Calculated properties

## NaHCl$_{2}$ [Pnnm, #58]
DFT (PBEsol) results
volume: 20.8 Å^3/atom

## BiZnTi, (001)-cut slab, thickness ≈ 14 Å, indexed as {001} in the underlying tetragonal cell
r2SCAN meta-GGA results
near-Fermi-level density of states (DOS, window half-width ≈ 0.2 eV): 0.578 states/eV per atom

## CuAgW, (100)-cut slab, ca. 11 Å thick, outermost silver exchanged for gold
BEEF-vdW results
work function: 4.78 eV

## Bi$_{4}$Au$_{2}$Rh [C2/m, #12], neutral Au-on-Rh antisite, 28-atom supercell, elemental reference states
r2SCAN meta-GGA results
E$_{f}$: 0.55 eV

## Ca2Mg3Zn [P63/mmc], neutral Mg-on-Zn antisite, 36-atom cell, from the pure elements
DFT (PBEsol) results
E$_{f}$: 0.28 eV

## AgCu2 [P-3m1], (11-20) surface, 5.4 Å film
r2SCAN meta-GGA results
work function: 4.22 eV

## Mg$_{4}$Ca$_{3}$(001) surface [I4/mmm, #139], 14.7 Å thick film
DFT (PBEsol) results
remark: doubtful
near-Fermi-level density of states (DOS, window half-width ≈ 0.2 eV): 0.621 states/eV per atom

## Ca$_{2}$SiTe$_{2}$Se$_{2}$ [Cmmm, #65]
r2SCAN meta-GGA results
E$_{f}$: -1.06 eV/atom

## NiVP [P$\bar{6}$2m, #189], Ag at the Ni position, 1/9 substitution
rev-vdW-DF2 results
remark: doubtful: it includes the strain energy of another functional's geometry
ΔE$_{sub}$: 2.94 eV

## CoFeLa$_{2}$O$_{6}$ [R$\bar{3}$, #148], Ge at the Co position, 1/4 substitution
DFT (PBEsol) results
total spin magnetic moment of the cell: 19 Bohr magnetons
maximum spin magnetic moment on a single atom: 3.506 Bohr magnetons

## ordered Sn$_{1.25}$Ge$_{0.75}$Te [Cm, #8]
HSE06 hybrid DFT results
remark: doubtful: it includes the strain energy of another functional's geometry
ΔH$_{mix}$ relative to Sn$_{2}$Te (Cmcm) and Ge$_{2}$Te (Cmcm): 62.34 meV atom⁻¹

## InLi$_{2}$RbCl$_{6}$(11$\bar{2}$0) surface [R$\bar{3}$, #148], 6.4 Å thick film
r2SCAN meta-GGA results
electron affinity: 3.60 eV

## L21 AlFe$_{2}$Mn, Pt at the Al position, with 25% platinum
HISS results
remark: not the ground state
near-Fermi-level density of states (DOS, window half-width ≈ 0.4 eV): 0.382 states/eV per atom
spin polarization ratio near the Fermi energy: -34.91 %
total spin magnetic moment of the cell: 41.56 Bohr magnetons
maximum spin magnetic moment on a single atom: 4.245 Bohr magnetons

## VO$_{2}$ [Pbca, #61]
BEEF-vdW results
total magnetic moment per atom: 0.33 μ_B/atom

## ZnRuLa, (10$\bar{1}$0)-cut slab, approximately 12 Å thick, indexed in the ordered unit cell, with Nd on the outermost La sites
DFT (PBEsol) results
near-Fermi-level density of states (DOS, window half-width ≈ 0.2 eV): 0.981 states/eV per atom
spin polarization ratio near the Fermi energy: 44.38 %
maximum spin magnetic moment on a single atom: 2.993 Bohr magnetons

## Ni$_{4}$Co$_{3}$ [I4/mmm, #139], Ag at the Ni position (site 2 of 2), with 25% silver
DFT (PBEsol) results
near-Fermi-level density of states (DOS, window half-width ≈ 0.4 eV): 1.121 states/eV per atom
spin polarization ratio near the Fermi energy: -65.64 %
total spin magnetic moment of the cell: 6.794 Bohr magnetons
maximum spin magnetic moment on a single atom: 1.730 Bohr magnetons